[HSE06 on r²SCAN+rVV10 geometries] SnS-type GeS monolayer, at -1% biaxial strain, uniform polarization reversal at fixed lattice (remark: not checked against measurements; not at this method's own saddle): transition barrier between opposite polarization states = 545.70 meV per 4-atom cell
[r²SCAN+rVV10] SnS-type SnSe monolayer, at +2% strain along the zigzag axis with the other axis held, uniform polarization reversal at fixed lattice (remark: not checked against measurements): transition barrier between opposite polarization states = 61.11 meV per 4-atom cell